Simulation summary

PbFePuO$_5$ (C2/c) was studied in r²SCAN+U, where its mean Bader charge (Pb) equals 1.47 e, its mean Bader charge (Fe) equals 1.83 e, its mean Bader charge (Pu) equals 2.64 e and its mean Bader charge (O) equals -1.19 e. LiBi$_2$RuO$_6$ (P2$_1$/c) was studied in DFT-r2SCAN, where its formation energy equals -1.4 eV per atom. Within r²SCAN + SOC, RbK2NaBr4 (Cmcm) is found to have a valence spin splitting of 0.00 meV, a valence spin splitting coefficient α of 0.00 eV Å, a conduction spin splitting of 0.00 meV and a conduction spin splitting coefficient α of 0.00 eV Å. Mg$_2$AlB$_6$ (Pbam) was studied in DFT-r2SCAN, where its nearest neighbours (B–B) equals 1.71 Å, its nearest neighbours (Al–B) equals 2.25 Å and its nearest neighbours (Mg–B) equals 2.43 Å. Cs3MnH6 (Fm-3m) was studied in DFT-r2SCAN, where its electrons per atom (filled shells, Cs 5p) equals 6.0, its band centre from the Fermi level (filled shells, Cs 5p) equals -10.75 eV, its electrons per atom (filled shells, Mn 3d) equals 5.3, its band centre from the Fermi level (filled shells, Mn 3d) equals -4.30 eV, its electrons per atom (filled shells, H 1s) equals 1.5 and its band centre from the Fermi level (filled shells, H 1s) equals -4.21 eV. La$_6$YIn$_2$ (C2/m) was studied in DFT-r2SCAN, where its interband ε2 (3 eV) equals 8.9 and its interband ε2 (5 eV) equals 5.2. Within DFT-r2SCAN, Hf$_2$Ti$_3$C$_4$ (C2/m) is found to have an elastic constant (C44) of 149 GPa, an elastic constant (C55) of 160 GPa, an elastic constant (C66) of 140 GPa, an elastic constant (C15) of -3.1 GPa, an elastic constant (C25) of 6.8 GPa and an elastic constant (C35) of 31.6 GPa. Within DFT-r2SCAN, KAsClF$_3$ (P$\bar{1}$) is found to have a distance to the next valence band of 0.10 eV. Within DFT-HSE06, C$_{26}$H$_{36}$NiO$_4$P$_2$ (P$\bar{1}$) is found to have a theoretical least direct gap of 3.33 eV. Rb$_2$SrCd$_2$O$_4$ (C2/m) was studied in DFT-r2SCAN, where its mean Bader charge (Rb) equals 0.81 e, its mean Bader charge (Sr) equals 1.57 e, its mean Bader charge (Cd) equals 1.04 e and its mean Bader charge (O) equals -1.32 e. Ti$_3$Ir$_4$In (P4/mmm) was studied in DFT-r2SCAN, where its colour CIELAB (L*) equals 79, its colour CIELAB (a*) equals -3, its colour CIELAB (b*) equals -3 and its colour CIELAB (C*) equals 5. Within DFT-r2SCAN, the 119Sn nuclear gamma resonance (NGR) spectrum of Ba$_2$Au$_3$InSn$_4$ (P$\bar{4}$m2) is found to have a mean isomer shift against CaSnO3 or SnO2 of 2.10 mm/s.